Computed values

Q: What does PBEsol ΔSCF on r2SCAN+rVV10 geometries give for a C atom (bonded to 2 H, O and C) of intact adsorbed EtOH on amorphous HfO2 with 6.7 F per nm² (coverage 0.84 per nm²) (remark: its lab check passed, but had no case like this; one small patch, and a learned potential made the glass; the surface is metastable, as it has a lower form; a bond of the surface opens)?
A: The binding energy Eb of the carbon 1s level with respect to the vacuum level of the surface without adsorbates (calibrated to one measured line) is 292.50 eV.

Task: estimate the r2SCAN+rVV10 result for Zr(NMe2)4 adsorbed on bare GaAs(110) (adsorbed without dissociation, 0.74/nm²).
Answer: surface preparation energy (distortion to the adsorption geometry) 0.84 eV, E(adsorbate in adsorbed geometry) − E(relaxed free adsorbate) 1.26 eV, interaction energy (E_int) of the distorted fragments, adsorbate and surface -4.28 eV and nonlocal correlation contribution to the adsorption energy (dispersion) -0.88 eV

Q: What does HSE06 give for Ge on Si's site next to interstitial K in α-quartz SiO2 (P3221) (charge 0, spin 1/2, about C1 symmetry, nucleus: O with 2 Si at 1.60 to 1.63 Å, 4.32 Å from the atom with the most spin) (remark: this charge is never the stable one)?
A: The ¹⁷O isotropic hyperfine coupling constant is -5.35 MHz, the A_dip(¹⁷O) (A∥ = A_iso + 2A_dip) is -1.77 MHz, the eQV_zz/h at the ¹⁷O nucleus is -4.94 MHz, the EFG asymmetry (Vxx − Vyy)/Vzz is 0.29, the N↑ − N↓ in the atom's Voronoi cell is 0.010 electrons and the spin-up minus spin-down s occupation in the atom's PAW sphere is 0.001 electrons.

Q: What does r2SCAN give for an O atom (bonded to 3 Ga at 1.83 to 2.04 Å) (the lower in coupling of 2 such) in amorphous In-Ga oxide (In:Ga = 1:5) (defect-free, quenched sample 3) (remark: such values missed their lab check; a learned potential made the glass)?
A: The C_Q (e²qQ/h) of ¹⁷O is 5.50 MHz and the electric-field-gradient (EFG) asymmetry η is 0.23.

Task: estimate the r2SCAN result for a germanium atom occupying a zinc lattice site in sphalerite TeZn (most favourable atomic arrangement for each defect charge) (remark: not checked against measurements).
Answer: diagonal component of the isotropic elastic dipole tensor, P11 = P22 = P33 (charge state +1, EF at VBM, positive for lattice expansion) 4.7 eV

Q: What does r2SCAN give for Mn at the coherent Ir(111)/Ru(0001) interface (A = 0.77 nm² per solute, coincidence lattice of 1:1 surface meshes, azimuthal rotation 0°, Ru strained by 0.5% and 0.5%) (remark: not checked against measurements; an idealized interface, with no sites tried inside the Ru; the conductor would break within itself first)?
A: The surface segregation energy E_seg^surf relative to substitution in bulk Ir, solute on the Ir fracture surface (negative if bound) is -0.32 eV.

Task: estimate the r2SCAN result for a Ga atom (bonded to 4 O at 1.84 to 1.89 Å) in amorphous Ga-Zn mixed oxide with a molar Ga-to-Zn ratio of 1:2 (defect-free, melt-quenched sample 6) (remark: such values missed their lab check; a learned potential made the glass).
Answer: ⁷¹Ga QCC (C_Q) 17.0 MHz and electric-field-gradient (EFG) asymmetry η 0.24

Q: What does PBEsol on HSE06 geometries give for a nitrogen atom occupying an oxygen lattice site adjacent to a nitrogen atom occupying an oxygen lattice site in argutite (GeO2) (charge 0, spin 1, about C2h symmetry, nucleus: N with 3 Ge at 1.91 to 1.94 Å, part of the defect and with the most spin, mean of 2 alike)?
A: The ¹⁴N isotropic hyperfine coupling constant is 11.8 MHz, the ¹⁴N dipolar HFCC A_dip (A∥ = A_iso + 2A_dip) is 18.6 MHz, the ¹⁴N nuclear quadrupole coupling constant is 2.90 MHz and the N↑ − N↓ in the atom's Voronoi cell is 0.786 electrons.